SevenNet-0 (machine-learned potential) gives Al4GaScN6 (P3m1, trigonal) an elastic constant C44 of 70.14 GPa.
MACE-MPA-0 (machine-learned potential) predicts that Sn2CaBaO6 (P4/mmm, tetragonal) has an elastic constant C44 of 69.52 GPa.